With harmonic transition-state theory on RPBE//rev-vdW-DF2, we obtain for the elementary step chd* → cyclo[CH2CHCHCHCHCH]* + H* on Ru(0001) with coadsorbed CH2CHCH2 at 2.9 per nm² (1.02 nm² cell, chd: 1,3-cyclohexadiene) (remark: any barrier to entering the layer is left out; may be too fast, as any rise to the separated fragments isn't counted) a log₁₀ of the reaction probability per gas-surface collision at 300 °C, without blocking by the layer of -13.7. With harmonic transition-state theory on optB88-vdW//rev-vdW-DF2, we obtain for HCOOH* dissociation into HCO* and OH* on Mo(110) with 2.9 preadsorbed (CH3)3CN per nm² (A = 1.75 nm²) (remark: the same calculation in rev-vdW-DF2 missed its lab check on clean surfaces' barriers; any barrier to entering the layer is left out) a log₁₀ of the reaction probability per gas-surface collision at 300 °C, without blocking by the layer of 0.0. With harmonic transition-state theory on r²SCAN+rVV10//rev-vdW-DF2, we obtain for the reaction Ir(Me-amd)(CO)2* → Ir(Me-amd)(CO)* + CO* on Ir(111) precovered with 11.2 Al per nm² (1.61 nm² cell, Me-amd: N,N'-dimethylacetamidinate) (remark: the same calculation in rev-vdW-DF2 missed its lab check on clean surfaces' barriers; the barrier may be far too high, as the path may not begin at the reactant's lowest pose; the surface itself rearranges; the search may have missed a lower arrangement of the layer; may be too fast, as any rise to the separated fragments isn't counted) a log10 of the reactive sticking coefficient at 300 °C of 0.0. Calculations on the fragmentation of adsorbed SiF4 into adsorbed SiF3 and one fluorine adatom on the Si-terminated (112) face of tetragonal WSi2 with silicon predeposited at an areal density of 14.5 atoms/nm² (A = 1.24 nm²) with harmonic transition-state theory on RPBE//rev-vdW-DF2 (remark: the barrier may be far too high, as the path may not begin at the reactant's lowest pose; the search may have missed a lower arrangement of the layer; DFT didn't follow the whole path) yield a log10 of the reactive sticking coefficient at 300 °C of -13.1. With harmonic transition-state theory on r²SCAN+rVV10//rev-vdW-DF2, we obtain for the reaction Rh(C2H4)2(Cp)* → Rh(C2H4)2* + (Cp)* on Rh(111) precovered with 5.1 H per nm² (A = 1.57 nm²) (remark: the same calculation in rev-vdW-DF2 missed its lab check on clean surfaces' barriers; the path may rise further; any barrier to entering the layer is left out; only an estimate, as no saddle converged; the slab's lower magnetic state isn't used; may be too fast, as any rise to the separated fragments isn't counted) a log₁₀ of the reaction probability per gas-surface collision at 300 °C, without blocking by the layer of 0.0. With harmonic transition-state theory on r²SCAN+rVV10//rev-vdW-DF2, we obtain for SiH3N(CH3)2* → SiH2N(CH3)2* + H* on the Ni-terminated δ-Ni2Si(100) surface (b < a < c setting) with 5.7 Cl/nm² preadsorbed (A = 1.05 nm²) (remark: the same calculation in rev-vdW-DF2 missed its lab check on clean surfaces' barriers; the layer rearranges into a higher form than its reference, and a lower one may exist; may be too fast, as any rise to the separated fragments isn't counted) a log₁₀ of the reaction probability per gas-surface collision at 300 °C, without blocking by the layer of 0.0. With harmonic transition-state theory on r²SCAN+rVV10//rev-vdW-DF2, we obtain for the reaction ScCp3* → ScCp2* + (Cp)* on Al/Sc-terminated Al3Sc(111) precovered with 3.4 C2H5 per nm² (A = 2.03 nm²) (remark: the same calculation in rev-vdW-DF2 missed its lab check on clean surfaces' barriers; the layer rearranges into a higher form than its reference, and a lower one may exist; any barrier to entering the layer is left out; only an estimate, as no saddle converged; may be too fast, as any rise to the separated fragments isn't counted) a log₁₀ of the reaction probability per gas-surface collision at 300 °C, without blocking by the layer of -0.3. With harmonic transition-state theory on r²SCAN+rVV10//rev-vdW-DF2, we obtain for TaI5* → TaI4* + I* on H-precovered, Al-terminated Al3Ta(110) (17.2 H/nm²) (A = 1.4 nm²) (remark: the same calculation in rev-vdW-DF2 missed its lab check on clean surfaces' barriers; the surface itself rearranges; the search may have missed a lower arrangement of the layer; may include a further rebuilding of the surface; any barrier to entering the layer is left out; may be too fast, as any rise to the separated fragments isn't counted) a log₁₀ of the reaction probability per gas-surface collision at 300 °C, without blocking by the layer of 0.0. With harmonic transition-state theory on RPBE//rev-vdW-DF2, we obtain for the reaction Co(CO)3(NO)* → Co(CO)3* + NO* on Co/Si-terminated CoSi(100) precovered with 4.3 I per nm² (1.17 nm² cell) (remark: any barrier to entering the layer is left out; may be too fast, as any rise to the separated fragments isn't counted) a log₁₀ of the reaction probability per gas-surface collision at 300 °C, without blocking by the layer of -14.3. Calculations on the reaction Ni(iPr-dad)2* → Ni(iPr-dad)* + iPr-dad* on Ni/Si-terminated NiSi(111) precovered with 3.9 Cl per nm² (1.54 nm² cell, iPr-dad: 1,4-diisopropyl-1,4-diazabutadiene) with harmonic transition-state theory on r²SCAN+rVV10//rev-vdW-DF2 (remark: the same calculation in rev-vdW-DF2 missed its lab check on clean surfaces' barriers; the search may have missed a lower arrangement of the layer; may be too fast, as any rise to the separated fragments isn't counted) yield a log₁₀ of the reaction probability per gas-surface collision at 300 °C, without blocking by the layer of -6.2. Calculations on the reaction Cu(hfac)(vtms)* → Cu(hfac)* + vtms* on Al-terminated θ-CuAl2(001) precovered with 13.7 H per nm² (1.83 nm² cell, hfac: hexafluoroacetylacetonate, vtms: vinyltrimethylsilane, SiC5H12) with harmonic transition-state theory on RPBE//rev-vdW-DF2 (remark: the barrier may be far too high, as the path may not begin at the reactant's lowest pose; the saddle has no imaginary mode on a rigid slab; the surface itself rearranges; the layer rearranges into a higher form than its reference, and a lower one may exist; may include a further rebuilding of the surface; may be too fast, as any rise to the separated fragments isn't counted; further bonds break past the saddle) yield a log₁₀ of the reaction probability per gas-surface collision at 300 °C, without blocking by the layer of -23.3. With harmonic transition-state theory on optB88-vdW//rev-vdW-DF2, we obtain for the reaction Ti(N(CH3)2)2Cl2* → Ti(N(CH3)2)2Cl* + Cl* on Al-terminated Al3Ti(110) precovered with 17.1 H per nm² (A = 1.4 nm²) (remark: the same calculation in rev-vdW-DF2 missed its lab check on clean surfaces' barriers; the barrier may be far too high, as the path may not begin at the reactant's lowest pose; the layer rearranges into a higher form than its reference, and a lower one may exist; the search may have missed a lower arrangement of the layer; any barrier to entering the layer is left out; may be too fast, as any rise to the separated fragments isn't counted) a log₁₀ of the reaction probability per gas-surface collision at 300 °C, without blocking by the layer of 0.0. With harmonic transition-state theory on optB88-vdW//rev-vdW-DF2, we obtain for cleavage of Si2Cl6* into SiCl2SiCl3* + Cl* on a Mo3Si(110) slab terminated by Si and pre-covered by 3.0 PF3 per nm² (A = 1.35 nm²) (remark: the same calculation in rev-vdW-DF2 missed its lab check on clean surfaces' barriers; the layer rearranges into a higher form than its reference, and a lower one may exist; any barrier to entering the layer is left out; may be too fast, as any rise to the separated fragments isn't counted) a log₁₀ of the reaction probability per gas-surface collision at 300 °C, without blocking by the layer of -2.1.